Simulation summary

Compound & Symmetry & Case & Functional & Conductivity effective mass at an electron concentration of 10²⁰ cm⁻³ and 300 K [m_0] & Maximum n-type power factor at room temperature (τ = 10 fs) [μW/(cm K²)] & Best-axis power factor S²σ at optimal electron doping at room temperature for a relaxation time of 10 fs [μW/(cm K²)] & Conductivity effective mass at a hole concentration of 10²⁰ cm⁻³ and 300 K [m_0] & Maximum p-type power factor at room temperature (τ = 10 fs) [μW/(cm K²)] & Best-axis power factor S²σ at optimal hole doping at room temperature for a relaxation time of 10 fs [μW/(cm K²)] \\
\hline
ordered Cs0.5Li0.5Al2SbTe2 & I-4m2 & temperature: 300, doping: 20 & r2SCAN with spin-orbit coupling & 0.41 & 2.3 & 3.3 & 1.34 & 10.3 & 15.5 \\